DFT results

1. butanal adsorbed on amorphous SiO2 with 4.1 Si-CH3 per nm², molecular adsorption, coverage 0.69 nm⁻²: RPBE-D3//r2SCAN+rVV10 (remark: not checked against measurements; one small patch, and a learned potential made the glass; at best metastable, as a reacted form is lower in r2SCAN+rVV10) E_ad (negative values indicate attraction to the surface) -0.57 eV
2. HF on Si(111) terminated by one F atom per surface Si atom, molecular adsorption, coverage 0.87 nm⁻²: RPBE-D3//r2SCAN+rVV10 (remark: not checked against measurements; an idealized termination) E_ad (negative values indicate attraction to the surface) 0.04 eV